formula & method & remark & point-defect segregation energy from bulk CuAl$_{2}$ (negative if exothermic) [eV] \\
\hline
diffusion of the pair of substitutional S and a vacancy on Al sites along the (112)[1-10] symmetric tilt grain boundary in θ-CuAl2 & RPBE & not checked against measurements; the defect's lowest form includes an antisite, and might come apart & -0.99 \\